When anorpiment (As2S3) (P-1) is calculated with r2SCAN+rVV10, the vibrational free energy at 50 K is 38 meV/atom, the vibrational free energy at 100 K is 33 meV/atom, the vibrational free energy at 200 K is 14 meV/atom, the vibrational free energy at 298 K is -14 meV/atom, the vibrational free energy at 600 K is -144 meV/atom and the vibrational free energy at 1000 K is -374 meV/atom.